r2SCAN+rVV10 run on ZnScInTe₃ in Pnma, orthorhombic finished: E_hull = 40 meV per atom, E_coh = 3.49 eV per atom, calculated density = 5.85 g/cc, energy of formation including the spin-orbit interaction = -0.802 eV per atom
r2SCAN meta-GGA run on WNi5Zn4 in P4/mmm finished: D(EF) = 0.40 per eV per atom